[PBEsol] IrRhCu6 (P-6m2): elastic tensor component C33 = 340.7 GPa, elastic tensor component C44 = 45.09 GPa, Poisson's ratio from the Hill-averaged bulk and shear moduli = 0.410, polycrystalline longitudinal sound velocity = 4.677 km s⁻¹, polycrystalline transverse sound velocity = 1.829 km s⁻¹, Debye temperature (elastic) = 269.2 K
[PBEsol] CuAu-ordered Ga0.5Al0.5N: elastic tensor component C33 = 275.0 GPa, elastic tensor component C44 = 162.0 GPa, Poisson's ratio from the Hill-averaged bulk and shear moduli = 0.261, HV (empirical estimate) = 16.79 GPa, polycrystalline longitudinal sound velocity = 8.524 km s⁻¹, polycrystalline transverse sound velocity = 4.845 km s⁻¹
[PBEsol] ordered CuIn0.5Al0.5O2 (R-3m): elastic tensor component C33 = 451.6 GPa, elastic tensor component C44 = 24.92 GPa, Poisson's ratio from the Hill-averaged bulk and shear moduli = 0.355, polycrystalline longitudinal sound velocity = 6.073 km s⁻¹, polycrystalline transverse sound velocity = 2.875 km s⁻¹, Debye temperature (elastic) = 423.5 K
[PBEsol] ordered AlSb0.5P0.5 (P3m1): elastic tensor component C33 = 136.8 GPa, elastic tensor component C44 = 26.96 GPa, Poisson's ratio from the Hill-averaged bulk and shear moduli = 0.279, HV (empirical estimate) = 5.134 GPa, polycrystalline longitudinal sound velocity = 5.635 km s⁻¹, polycrystalline transverse sound velocity = 3.122 km s⁻¹
[PBEsol] ordered TaGe0.5Si1.5 (P4mm): elastic tensor component C33 = 408.5 GPa, elastic tensor component C44 = 187.3 GPa, ħω_p (directional average) = 5.517 eV, basal-plane Drude plasma energy ħω_p = 5.880 eV, free-carrier plasma energy in the c direction = 4.706 eV, orientationally averaged ρλ figure of merit = 13.21 10⁻¹⁶ Ω m²
[PBEsol] beta-cristobalite SiO2 (I-42d), (001) in-plane biaxial strain of +2.25%: elastic tensor component C33 = 75.55 GPa, elastic tensor component C44 = 18.27 GPa, strain energy = 1.669 meV per atom, half-trace of the in-plane stress tensor (compression negative) = 0.899 GPa, Poisson's ratio from the Hill-averaged bulk and shear moduli = 0.050, polycrystalline longitudinal sound velocity = 5.302 km s⁻¹ [experimental value: unstrained SiO2 (amorphous): Poisson's ratio 0.17; unstrained SiO2 (amorphous, fused quartz): longitudinal speed of sound 5968 m/s]
[PBEsol] wurtzite SiC, (0001) in-plane biaxial strain of +1.5%: elastic tensor component C33 = 517.4 GPa, elastic tensor component C44 = 149.9 GPa, strain energy = 8.269 meV per atom, half-trace of the in-plane stress tensor (compression negative) = 8.491 GPa, Poisson's ratio from the Hill-averaged bulk and shear moduli = 0.153, polycrystalline longitudinal sound velocity = 11.84 km s⁻¹ [experimental value: unstrained SiC (phase not stated): Poisson's ratio 0.17 (dense ceramic), longitudinal speed of sound 12000 m/s (ceramic, sintered, typical value)]
[PBEsol] ordered In0.5Ga0.5N (R3m), uniaxial strain ε = -1.5% along [0001]: elastic tensor component C33 = 318.8 GPa, elastic tensor component C44 = 59.75 GPa, strain energy = 2.795 meV per atom, σ (uniaxial, tension positive) = -4.268 GPa, Poisson's ratio from the Hill-averaged bulk and shear moduli = 0.313, polycrystalline longitudinal sound velocity = 6.172 km s⁻¹
[PBEsol] 2H-LiNbS2 (P63/mmc): elastic tensor component C33 = 135.8 GPa, elastic tensor component C44 = 53.86 GPa, Poisson's ratio from the Hill-averaged bulk and shear moduli = 0.212, polycrystalline longitudinal sound velocity = 6.232 km s⁻¹, polycrystalline transverse sound velocity = 3.768 km s⁻¹, Debye temperature (elastic) = 499.0 K
[PBEsol] rhombohedral Al4C3 (R-3m): elastic tensor component C33 = 374.6 GPa, elastic tensor component C44 = 105.0 GPa, Poisson's ratio from the Hill-averaged bulk and shear moduli = 0.218, polycrystalline longitudinal sound velocity = 10.35 km s⁻¹, polycrystalline transverse sound velocity = 6.215 km s⁻¹, Debye temperature (elastic) = 907.2 K
[LDA] BeTaSi (P63/mmc): elastic tensor component C33 = 332.8 GPa, elastic tensor component C44 = 144.5 GPa, Poisson's ratio from the Hill-averaged bulk and shear moduli = 0.232, polycrystalline longitudinal sound velocity = 6.179 km s⁻¹, polycrystalline transverse sound velocity = 3.648 km s⁻¹, Debye temperature (elastic) = 520.7 K
[LDA] delafossite ScCuO2 (R-3m): elastic tensor component C33 = 429.0 GPa, elastic tensor component C44 = 18.14 GPa, Poisson's ratio from the Hill-averaged bulk and shear moduli = 0.367, polycrystalline longitudinal sound velocity = 6.863 km s⁻¹, polycrystalline transverse sound velocity = 3.148 km s⁻¹, Debye temperature (elastic) = 458.4 K
[LDA] wurtzite AlN (P63mc), at a pressure of 20 GPa: elastic tensor component C33 = 417.7 GPa, elastic tensor component C44 = 118.5 GPa, Poisson's ratio from the Hill-averaged bulk and shear moduli = 0.314, polycrystalline longitudinal sound velocity = 11.16 km s⁻¹, polycrystalline transverse sound velocity = 5.815 km s⁻¹, Debye temperature (elastic) = 916.1 K [experimental value: AlN (P63mc) at ambient pressure: Poisson's ratio 0.26, longitudinal speed of sound 10.4 km/s, transverse speed of sound 6360 m/s, Debye temperature 1150 K (298 K); AlN (wurtzite, P63mc) at ambient pressure: C33 395 GPa, C44 120 GPa (300 K)]
[PBEsol] ordered Ge0.25Si0.75 (P3m1): elastic tensor component C33 = 200.9 GPa, elastic tensor component C44 = 46.10 GPa, Poisson's ratio from the Hill-averaged bulk and shear moduli = 0.226, HV (empirical estimate) = 8.871 GPa, polycrystalline longitudinal sound velocity = 7.247 km s⁻¹, polycrystalline transverse sound velocity = 4.312 km s⁻¹